Simulation summary

We ran PBEsol ΔSCF on r2SCAN+rVV10 geometries on a surface O atom (bonded to 2 Hf, and to C of the adsorbate; 0.1 Å above the adsorbate-free surface's top heavy atom; O-Hf 2.17 to 2.30 Å, O-adsorbate C 1.31 Å) beside reacted hexafluorobutadiene (split into C4F4 (on Hf and O) and 2 × F (on Hf)) on clean monoclinic HfO2(001) surface (coverage 0.95 per nm²) (remark: its lab check passed, but had no case like this; the surface is metastable, as it has a lower form; other products may be lower) and found that its binding energy E_b of the oxygen 1s level with respect to the vacuum level of the surface without adsorbates (calibrated to one measured line) is 538.08 eV and its ΔBE(O 1s) vs. the substrate peak is 1.89 eV.
When a defect pair of a zirconium-for-silicon substitution and a gallium-for-silicon substitution in alpha-quartz silicon dioxide (charge 0, spin 1/2, about C1 symmetry, nucleus: Si with 4 O at 1.61 to 1.63 Å, 3.21 Å from the atom with the most spin) is calculated with r2SCAN on HSE06 geometries (remark: HSE06, which gave the structure, may spread the hole too far; the isotropic part lacks core polarization), the isotropic HFCC of ²⁹Si is 0.63 MHz and the b(²⁹Si) (A∥ = a + 2b) is -0.39 MHz.
We ran dielectric-dependent r2SCAN hybrid on r2SCAN geometries on the perfect screw dislocation in GaAs (F-43m) (Burgers vector 1/2⟨110⟩, line along ⟨110⟩, core structure: shuffle set, in the middle of a six-membered ring, dipole array with cores 20 Å apart) (remark: the same calculation in r2SCAN missed its lab check; the lowest core is split in two, so its energy depends on the cell) and found that its core energy relative to the lowest-energy core structure in r2SCAN is 0.077 eV/Å.
When Co (P63/mmc) (in tension along [2-1-10], other stresses relaxed) is calculated with DFT (PBEsol), the initial modulus of elasticity is 318 GPa.
When Ir(100) with adsorbed cyclo-C(CH3)CH2CH2CH2CH2 is calculated with rev-vdW-DF2, the net adsorbate charge (Bader partitioning of the electron density) is 0.05 e, the ΔΦ_ads at an area of 1.19 nm² per adsorbate is -0.96 eV and the largest harmonic frequency of the adsorbed species is 3003 1/cm.
We ran HISS on P on Si's site next to a vacancy of Si in zinc-blende SiGe (F-43m) (an ordered alloy, net spin 1 μB at charge -2 and 0 μB at charge -3) (remark: the same atoms are lower as another defect; such values missed their lab check) and found that its relaxation energy in charge state -2, from the equilibrium geometry of charge state -3 is 0.15 eV, its S (q = -2, from the q = -3 geometry) is 10, its ħΩ (charge -2, -2/-3 configuration coordinate) is 14 meV, its relaxation energy in charge state -3, from the equilibrium geometry of charge state -2 is 0.15 eV, its S (q = -3, from the q = -2 geometry) is 11 and its ħΩ (charge -3, -2/-3 configuration coordinate) is 14 meV.
We ran PBEsol ΔSCF on r2SCAN+rVV10 geometries on a surface Ru atom (bonded to 9 Ru, and to O and C of the adsorbate; level with the adsorbate-free surface's top heavy atom; one of 3 alike) beside intact adsorbed Cr(CO)6 on clean Ru(0001) (coverage 0.99 per nm²) (remark: its lab check passed, but had no case like this; at best metastable, as a reacted form is lower) and found that its Ru 3d5/2 binding energy (referenced to the Fermi level, calibrated to one measured line) is 279.96 eV and its ΔBE(Ru 3d5/2) vs. the substrate peak is -0.04 eV.
When Pt(CH3O)2F4 + CH3OH → Pt(CH3O)3F3 + HF (gas-phase protonolysis) is calculated with ωB97X-D3(BJ), the reacting Pt-F bond length in reactant 1 is 1.89 angstrom, the first-reactant Mayer bond order for the Pt–F bond that undergoes reaction is 0.74, the net charge on the Pt atom in reactant 1 by Hirshfeld partitioning is 0.80 e, the H–O interatomic distance for the bond undergoing reaction in the second reactant is 0.96 angstrom and the H-O Mayer BO (reacting bond, reactant 2) is 0.98.
When a Zn atom (with a share of the trapped electrons; neighbours O at 1.93, 2.02 and 2.17 Å; nearest metal Zn at 2.43 Å; 1.61 Å from the defect) at an O vacancy with one H 2.6 Å away (charge -1; as H on metal; the missing O was bonded to 4 Zn; the metals nearest to the vacant site are Zn at 1.5 Å, Zn at 1.6 Å, Zn at 1.8 Å, Zn at 2.1 Å and Zn at 3.5 Å) in amorphous gallium-zinc oxide (1:2 Ga:Zn) is calculated with r2SCAN ΔSCF (remark: not checked against measurements; a learned potential made the glass; metals trap two of the electrons, and in HSE06 such forms are almost never as stable as charge +1; without the cell's charged background, about 0.2 eV higher per unit of positive charge), the Zn 2p core-level binding energy shift relative to the Zn average in the defect-free film is -0.17 eV.
We ran ωB97M-V//ωB97X-D3(BJ) on gas-phase protolytic ligand exchange between HfCl4 and HN(CH3)2 forming Hf(N(CH3)2)Cl3 and HCl (remark: this method missed its lab check on transition metals' reaction enthalpies) and found that its heat of reaction ΔH at 298 K is 62.4 kJ mol⁻¹, its Δ_rG(100 °C, 1 bar) is 64.6 kJ mol⁻¹, its Δ_rG(200 °C, 1 bar) is 65.5 kJ mol⁻¹, its Δ_rG(300 °C, 1 bar) is 66.2 kJ mol⁻¹ and its Δ_rG(400 °C, 1 bar) is 66.9 kJ mol⁻¹.
We ran r2SCAN meta-GGA on a defect pair of a phosphorus-for-silicon substitution and a chlorine-for-carbon substitution in 4H-silicon carbide (P63mc, No. 186) (in its lowest form at each charge) (remark: not checked against measurements) and found that its relaxation volume in charge state +1 with the Fermi level at the valence band maximum is 11.6 Å³, its relaxation volume at charge +1, Fermi level at the bottom of the conduction band is 12.0 Å³, its formation energy shift per percent of tensile biaxial (001) strain, q = +1, at E_F = E_V is -266 meV/%, its minimum ∂E_form/∂ε over orientations, uniaxial tension along [100] with lateral relaxation, charge state +1, Fermi level at E_v is -114 meV/% and its upper limit over orientations of the formation energy vs. tensile strain slope, uniaxial stress along [100], charge +1, Fermi energy at the valence band edge is -91 meV/%.
When an ordered monolayer of the amine C4H11N (R-NH2 → RNH2*, R = butyl) on bare Al(111) (3.63 molecules per nm², 1 per cell) is calculated with r2SCAN+rVV10 on rev-vdW-DF2 geometries (remark: not checked against measurements), the work function of the bare surface is 4.17 eV.
We ran HSE06 ΔSCF on r2SCAN+rVV10 geometries on a C atom (bonded to 3 H and O; one of 4 alike) of intact adsorbed Ti(OMe)4 on β-Si3N4(0001) termination carrying 6.0 NH2 + 6.0 NH per nm² (coverage 0.67 per nm²) (remark: its lab check passed, but had no case like this) and found that its binding energy E_b of the carbon 1s level with respect to the vacuum level of the surface without adsorbates (calibrated to one measured line) is 290.66 eV.
When a hafnium-for-germanium substitution in α-quartz germania (P3121, No. 152) (charge +1, spin 1/2, about C1 symmetry, nucleus: Ge with 4 O at 1.71 to 1.85 Å, 1.85 Å from the atom with the most spin) is calculated with PBEsol on HSE06 geometries (remark: the isotropic part lacks core polarization), the isotropic component of the germanium-73 hyperfine tensor is 8.60 MHz and the ⁷³Ge axial hyperfine parameter b (defined by A∥ = a + 2b) is 0.24 MHz.
We ran RPBE//r2SCAN+rVV10 on the etch step (*Ge)GeH2Cl + H2O(g) → *GeH + GeH2Cl(OH)(g) (H2O breaking the last Ge-Ge back bond) on hydrogen-terminated germanium (111) with one Ge-H bond per top-layer atom (1.25 nm² cell) (remark: r2SCAN+rVV10 missed its lab check on barriers) and found that its activation energy from the adsorbed state is 1.57 eV, its TS energy relative to isolated reactants is 1.56 eV and its ΔE‡_rev (adsorbed products → TS) is 1.29 eV.
We ran r2SCAN-D4/SMD//B3LYP-D4 on OH⁻ attack on a MoO2(OH)-OMoO2OH cluster representing MoO3 with Mo–O bond rupture in aqueous medium (6 further explicit waters, etchant at 1 mol/L, hydrolysis) (remark: this method missed its lab check; the metal has fewer neighbors than in many solids, so may react far more easily than its film; the metal may hold too few waters; ωB97M-V's barriers on metals are below measured ones; forms with a further bridge, which can be much lower, were left out) and found that its largest free energy barrier at 25 °C measured from the reactants or any preceding minimum is 27.7 kJ mol⁻¹ and its log10(k_Eyring/s⁻¹) per bond at 25 °C with 1 mol/L etchant is 7.9.
We ran optB86b-vdW on r2SCAN geometries on vacancy-assisted lanthanum migration in vanadium aluminum carbide (P63/mmc, No. 194) (on Al's site, paired with a vacancy of Al) (remark: not checked against measurements; activation energies built on it missed their lab check) and found that its activation energy for migration within the (001) plane is 1.28 eV and its highest saddle-point energy for solute jumps, relative to the most stable solute–vacancy pair is 1.28 eV.
When a defect pair of a zinc-for-indium substitution and a tin-for-indium substitution in cubic indium(III) oxide (charge +1, spin 1/2, on the In site with 6 O at a mean 2.19 Å and the In site with 6 O at a mean 2.19 Å, about C1 symmetry, nucleus: Zn with 4 O at 2.01 to 2.15 Å, part of the defect, 2.63 Å from the atom with the most spin) is calculated with DD-PBE0 on HSE06 geometries (remark: a lower, rearranged state exists), the site spin magnetisation (Voronoi-cell integration) is 0.002 electrons.
When a neutral Al atom on Ge's site in clean Ge(111)-(2×2) adatom reconstruction (1.66 nm² cell) is calculated with r2SCAN+rVV10 (remark: this method missed its lab check; may include the trapping of the dopant's carrier), the L6-to-adatom-site segregation energy, negative if favourable is -0.18 eV, the sixth-to-top-layer segregation energy for the site under an adatom, negative if favorable is -0.03 eV, the segregation energy from the sixth atomic layer to the top atomic layer (a threefold site), negative if favourable is 0.34 eV, the total-energy difference E_2nd layer − E_6th layer is -0.05 eV and the E_seg (layer 6 → layer 3), negative if favorable is -0.12 eV.
When a C atom (in C8H24N4Ta; bonded to 3 H and N; one of 8 alike) of reacted Ta(NMe2)5 (split into C8H24FN4Ta (with F from the slab, with no bond to the surface) and C2H6N (on Si)) on silicon (100) surface in the 2×1 reconstruction with one fluorine atom bonded to each dimer atom (coverage 0.85 per nm²) is calculated with HSE06 ΔSCF on r2SCAN+rVV10 geometries (remark: not checked against measurements; other products may be lower), the ΔBE(C 1s) referenced to C with 3 H neighbors and one N neighbor in gaseous Ta(NMe2)5 is 0.38 eV.
We ran rev-vdW-DF2//r2SCAN+rVV10 on the etch step *Ga + *NH + HF(g) + HF(g) → *Ga-F + *NH-H + HF(g) (HF splitting its H-F bond over Ga and NH, with a second HF as the proton's relay) on GaN(10-10) surface with one NH2 on every surface Ga atom and one H on every surface N atom (0.99 nm² cell) (remark: not checked against measurements; a higher saddle may lie on the way; other bonds change too; the products lie above the transition state; the saddle covers only a later part of the step; the saddle may be that of another motion) and found that its energy barrier measured from the path's initial state is 0.04 eV, its TS energy relative to isolated reactants is -1.95 eV and its overall activation energy (maximum energy rise from any state to any later state, desorption included) is 1.80 eV.
When solid Fe(C14H16) (C14H16 has SMILES CC(CCc1ccc[cH-]1)c1ccc[cH-]1) (molecular crystal, space group P21/c, 4 formula units per primitive cell) is calculated with rev-vdW-DF2 (remark: this method missed its lab check on differences between like compounds; melting and decomposition are ignored; this method overstates metal-organics' vapor pressures, on average over tenfold; this functional's sublimation energies depend on the pseudopotentials), the log₁₀(P_sat/Pa) at 25 °C is -0.6, the log₁₀(P_sat/Pa) at 75 °C is 1.7, the log₁₀(P_sat/Pa) at 125 °C is 3.5 and the T_subl at p_sat = 1 Torr is 358 K.
When aqueous Si-Ge scission with the HF/H3O⁺ pair as the etchant (SiH(GeH3)2-GeH3 cluster for SiGe) (3 further explicit waters, etchant at 1 mol/L, its parts already together, direct path with no adduct) is calculated with B3LYP-D4/C-PCM (remark: this method missed its lab check; a lower path may exist; ωB97M-V's barriers for Ge and SiGe are far above those from measured etch rates), the Gibbs energy change at 25 °C on going from the structure at the foot of the ωB97M-V barrier to the one at its top is 152.6 kJ mol⁻¹.
When (In, V) co-doped rutile TiO2 with 1 In and 1 V on Ti sites in 16 formula units (lowest arrangement found, stress-free, space group Cm, the ideal rutile cell's axes a ≤ b, single domain at 0 K and fixed strain) is calculated with r2SCAN+rVV10 with PBEsol's Born charges and ε∞ (remark: this method missed its lab check; the cell is polar, so this may be a frozen ferroelectric's response; undoped rutile TiO2 comes out much too soft), the lowest principal static k-value is 145, the middle eigenvalue of the static dielectric tensor is 154 and the max. principal static k-value is 250.